First-principles data

We ran rev-vdW-DF2 on the band of the antisymmetric C-H stretch of CH3 bonded to C (6 modes per cell) at the reacting site after the step O-HfCl3* + tBuOH → O-HfCl2(OtBu)* + HCl (earlier: HfCl4 binds at O-H and loses Cl as HCl) on (101) surface of α-cristobalite SiO2 with 4.9 Q³ silanols/nm² (1.6 nm² cell) (remark: not checked against measurements; the product may have lower forms) and found that its infrared intensity (per cell, field normal to the surface) is 20 km/mol. When the band of the antisymmetric C-H stretch of CH2 bonded to two C (one mode per cell) at the reacting site after the step Si-H* + Ru(EtCp)(dmpd) → Si-Ru(EtCp)* + Hdmpd (dmpd = 2,4-dimethylpentadienyl) on Si(100)-(2×1)-H phase with all dimers doubly occupied as H–Si–Si–H (1.2 nm² cell) is calculated with rev-vdW-DF2 (remark: not checked against measurements; the product may have lower forms), the infrared intensity (per cell, field normal to the surface) is 0.1 km/mol. When the band of the symmetric Hf-O stretch of O bonded to two Hf (one mode per cell) at the reacting site after the step HfCl3* → HfCl2* + Cl* (earlier: HfCl4 dissociates at its bond to Cl) on HfO2(-111) (monoclinic, clean surface) (1.3 nm² cell) is calculated with rev-vdW-DF2 (remark: not checked against measurements; the product may have lower forms), the infrared intensity (per cell, field normal to the surface) is 13 km/mol. We ran rev-vdW-DF2 on the band of the skeletal bend at N bonded to two C and two Ru (mixed with the rock of CH3 bonded to N; symmetric Ru-N stretch of N bonded to two C and two Ru; the higher in wavenumber of 2 such; one mode per cell) at the reacting site after the step SiMe3* → SiMe2* + Me* (earlier: SiMe3(NMe2) dissociates at its bond to NMe2) on clean (0001) surface of ruthenium (1.0 nm² cell) (remark: not checked against measurements; the product may have lower forms) and found that its infrared intensity (per cell, field normal to the surface) is 0.0 km/mol. When the band of the Si-N stretch of NH2 bonded to Si (2 modes per cell) at the reacting site before the step N-H* + SiMe3Cl → N-SiMe2Cl* + CH4 on β-Si3N4(0001) functionalized with NH2 at 6.0/nm² and NH at 6.0/nm² (1.5 nm² cell) is calculated with GGA-PBEsol (remark: not checked against measurements), the infrared intensity (per cell, field normal to the surface) is 19 km/mol. When the band of the Hf-O stretch of O bonded to Hf and three La (mixed with the La-O stretch of O bonded to Hf and three La; one mode per cell) at the reacting site before the step O-H* + O-HfCl3* → (O)2HfCl2* + HCl (earlier: HfCl4 binds at O-H and loses Cl as HCl) on hydroxylated h-La2O3(0001) (10.0 OH nm⁻²) (1.2 nm² cell) is calculated with GGA-PBEsol (remark: not checked against measurements; one of several forms of this termination), the infrared intensity (per cell, field normal to the surface) is 83 km/mol. When the band of the Ga-O stretch of OH bonded to Ga (one mode per cell) at the reacting site after the step O-H* + O-ZnEt* → (O)2Zn* + C2H6 (earlier: ZnEt2 binds at O-H and loses Et as C2H6) on a-InGaZnO4 surface at a coverage of 6.9 OH/nm² (1.2 nm² cell) is calculated with r²SCAN+rVV10 (remark: not checked against measurements; one small patch, and a learned potential made the glass; the product may have lower forms), the infrared intensity (per cell, field normal to the surface) is 2.2 km/mol. When the band of the symmetric N-C stretch of CH3 bonded to N (one mode per cell) at the reacting site after the step SiMe3(NMe2) → SiMe3* + NMe2* on clean InAs(110) slab (1.6 nm² cell) is calculated with GGA-PBEsol (remark: not checked against measurements; the product may have lower forms; rough, from few k-points), the infrared intensity (per cell, summed over both in-plane directions) is 160 km/mol. We ran GGA-PBEsol on the band of the Al-O stretch of OH bonded to two Al (one mode per cell) at the reacting site after the step O-H* + O-SiMe2(NMe2)* → (O)2SiMe2* + HNMe2 (earlier: SiMe2(NMe2)2 binds at O-H and loses NMe2 as HNMe2) on hydroxylated α-Al2O3(0001) (15.3 bridging OH/nm²) (1.4 nm² cell) (remark: not checked against measurements; the product may have lower forms; less sure, as it couples to atoms that were held) and found that its infrared intensity (per cell, field normal to the surface) is 18 km/mol. When the band of the antisymmetric N-C stretch of CH3 bonded to N (mixed with the rock of CH3 bonded to N; the 2nd highest in wavenumber of 3 such; one mode per cell) at the reacting site after the step Ti(NMe2)4 → Ti(NMe2)3* + NMe2* on bare Ir(111) (1.0 nm² cell) is calculated with GGA-PBEsol (remark: not checked against measurements; the product may have lower forms), the infrared intensity (per cell, field normal to the surface) is 0.1 km/mol.